Compound; Symmetry; System; Theory; Remark; Initial-state O 1s binding-energy shift from the perfect crystal (mean over 2 atoms 1.9 Å from the defect's centre) [eV]; Initial-state O 1s binding-energy shift from the perfect crystal (one atom 2.0 Å from the defect's centre) [eV]; Initial-state O 1s binding-energy shift from the perfect crystal (one atom 2.5 Å from the defect's centre) [eV]; Initial-state O 1s binding-energy shift from the perfect crystal (one atom 2.8 Å from the defect's centre) [eV]; Initial-state O 1s binding-energy shift from the perfect crystal (one atom 3.1 Å from the defect's centre, the lower in value of 2 sorts there) [eV]; Initial-state O 1s binding-energy shift from the perfect crystal (mean over 2 atoms 3.1 Å from the defect's centre, the higher in value of 2 sorts there) [eV]
InGaZnO4; P2/m; Al on Ga's site next to interstitial F, Ga and Zn ordered in rows, charge -1; DFT (r2SCAN); such values missed their lab check; -1.23; -0.61; -0.54; -0.60; -0.82; -0.39